First-principles data

DFT (r2SCAN) gives the tin lead sulfide SnPb₅S₆ in P2/m an average Pb-site bond length (6 nearest neighbors) of 2.982 Å.
DFT (PBEsol) gives AuPb intermetallic in P2₁/m an average Pb-site bond length (6 nearest neighbors) of 3.021 Å.
DFT (PBEsol) gives Sn₄Pb₂S₃Te₃ in Pm an average Pb-site bond length (6 nearest neighbors) of 3.089 Å.
DFT (r2SCAN) gives Sn₂Pb₃STe₄ in C2/m an average Pb-site bond length (6 nearest neighbors) of 3.197 Å.
DFT (r2SCAN) predicts that PbSnSb₂O₈ in C2/m has an average Pb-site bond length (6 nearest neighbors) of 2.499 Å.
DFT (r2SCAN) gives PbGe₃O₈ in C2/m an average Pb-site bond length (6 nearest neighbors) of 2.124 Å.
DFT (r2SCAN) gives the cadmium zinc lead oxide CdZnPbO₄ in P2/m an average Pb-site bond length (6 nearest neighbors) of 2.178 Å.
DFT (PBEsol) gives Sn₃Pb₃STe₅ in Cm an average Pb-site bond length (6 nearest neighbors) of 3.163 Å.